First-principles data

Within r2SCAN+rVV10, the band of the O-H stretch of weakly hydrogen-bonded OH bonded to Si (the lower in wavenumber of 2 such; 2 modes per cell) at the reacting site after the step O-H* + RuCpEt(CO)2 → O-Ru(C5H5)(CO)2* + C2H6 on α-cristobalite SiO$_{2}$(101) slab bearing 4.9 single silanols (≡Si-OH) per square nanometer of surface (1.6 nm² cell) (remark: such values missed their lab check in r2SCAN+rVV10; the product may have lower forms) is found to have a harmonic wavenumber (intensity-weighted mean) of 3748 cm-1 and a harmonic wavenumber with D in place of H of 2730 cm-1.